compound  method  remark  log10 of the forward rate constant in s⁻¹ (200 °C, per site at unit coverages)  log10 of the forward rate constant in s⁻¹ (300 °C, per site at unit coverages)  log10 of the forward rate constant in s⁻¹ (400 °C, per site at unit coverages)
surface reaction SiH4* + I* → SiH3* + HI* on the Si-terminated TaSi2(10-12) surface  harmonic transition-state theory on optB88-vdW//rev-vdW-DF2  the same calculation in rev-vdW-DF2 missed its lab check on barriers; the surface itself rearranges; the barrier may be far too high, as the path may not begin at the reactant's lowest pose  -1.6  1.1  3.1